First-principles data

AM05 gives MnFeP2 (Cm) (remark: doubtful: it includes the strain energy of another functional's geometry) an energy relative to the Pmn21 order of 3.591 meV/atom. r²SCAN gives YTaO4 (C2/c) an energy relative to the Pmn21 order of 56.92 meV/atom.